hybrid DFT (HSE06) gives TlSbAs2O6 (#164) a computed min. direct gap of 3.17 eV. hybrid DFT (HSE06) gives KNaTi2O5 (Cmme) a computed min. direct gap of 4.81 eV.